Simulation summary

Sr2CuInO3S [P4/nmm], +1.6% biaxial strain in the (001) plane by DFT-r2SCAN => energy difference ΔE with respect to the unstrained lattice 4.685 meV atom⁻¹, mean in-plane normal stress in the tension-positive convention 2.832 GPa
tetragonal MgSnN2 (magnesium tin nitride) [I-42d, #122], under uniaxial strain of -2% in the [100] direction by DFT-r2SCAN => energy difference ΔE with respect to the unstrained lattice 1.608 meV atom⁻¹, uniaxial tensile stress (negative in compression) -1.694 GPa
Ga4PAsSb2 [Pmm2], -1.5% uniaxial strain along [010] by SevenNet-0+D3(BJ) (machine-learned potential) => energy difference ΔE with respect to the unstrained lattice 0.924 meV atom⁻¹, uniaxial tensile stress (negative in compression) -0.821 GPa
rhombohedral WNa3O3F3 [R3, #146], under uniaxial strain of -1.2% in the [0001] direction by DFT-PBEsol => energy difference ΔE with respect to the unstrained lattice 0.321 meV atom⁻¹, uniaxial tensile stress (negative in compression) -0.639 GPa
monoclinic InCu5 [C2/m, #12], (001)-plane biaxial strain: +3%, cell clamped out of plane by DFT-PBEsol (remark: doubtful: two programs disagree under PBEsol) => energy difference ΔE with respect to the unstrained lattice 21.02 meV atom⁻¹
tetragonal MgLuNO [P4/mmm, #123], (110) biaxial strain, ε = +3% by PET-OMAD-S (machine-learned potential) => energy difference ΔE with respect to the unstrained lattice 20.34 meV atom⁻¹, mean in-plane normal stress in the tension-positive convention 8.553 GPa
tetragonal NiSc2Mg2 [I4/mmm, #139], (001) biaxial strain, ε = -2% by DFT-r2SCAN (remark: doubtful) => energy difference ΔE with respect to the unstrained lattice 2.729 meV atom⁻¹
orthorhombic Be2CdS2Se [Imm2, #44], under uniaxial strain of +0.8% in the [100] direction by DFT-r2SCAN => energy difference ΔE with respect to the unstrained lattice 0.399 meV atom⁻¹, uniaxial tensile stress (negative in compression) 0.864 GPa
orthorhombic TiGeO4 [Cmmm, #65], under uniaxial strain of +0.75% in the [001] direction by DFT-PBEsol => energy difference ΔE with respect to the unstrained lattice 0.652 meV atom⁻¹, uniaxial tensile stress (negative in compression) 3.024 GPa
antifluorite dicalcium silicide, under uniaxial strain of +1.5% in the [001] direction by DFT-r2SCAN => energy difference ΔE with respect to the unstrained lattice 1.755 meV atom⁻¹, uniaxial tensile stress (negative in compression) 1.257 GPa
orthorhombic IrCoRu2Mo2Si6 [Fmm2, #42], +3.6% shear deformation between [010] and [001] by PET-OMAD-S (machine-learned potential) => energy difference ΔE with respect to the unstrained lattice 2.846 meV atom⁻¹, shear component of the stress tensor 1.706 GPa
orthorhombic SnCa3F2 [Cmcm, #63], (001) biaxial strain, ε = -0.8% by WC => energy difference ΔE with respect to the unstrained lattice 0.728 meV atom⁻¹, mean in-plane normal stress in the tension-positive convention -0.649 GPa